Task: estimate the PET-OMAD-S (machine-learned potential) result for SrMg3SnN4 in Cm.
Answer: wavenumber of the lowest-lying optical phonon at the Brillouin zone centre (negative if imaginary) 46.63 cm⁻¹

Q: What does DFT (PBEsol) give for a slab cut parallel to the (101) plane of F1 I1 Rb1 (about 8 Å thick (on the ordered crystal's own axes))?
A: The calculated smallest direct gap is 1.547 eV.